{"formula": "amorphous indium-zinc oxide (2:1 In:Zn)", "case": "O atom (bonded to 2 In and 2 Zn; 2.75 Å from the defect) at an O vacancy holding one H (charge -1; as H on metal; the missing O was bonded to 2 In and 2 Zn; nearest metals Zn at 2.1 Å, Zn at 2.2 Å, In at 2.5 Å, In at 2.5 Å and In at 3.2 Å)", "xc": "r2SCAN", "remark": "not checked against measurements; a learned potential made the glass; the structure isn't a minimum in HSE06; it may ionize in a larger cell; metals trap two of the electrons, and in HSE06 such forms are almost never as stable as charge +1; includes a lasting rearrangement of the glass; without the cell's charged background, about 0.2 eV higher per unit of positive charge; with the core hole its sign may differ", "initial-state O 1s core-level binding energy shift relative to the O average in the defect-free film [eV]": 0.09, "initial-state contribution to the O 1s binding energy shift, referenced to the same atom with no defect present [eV]": 0.10}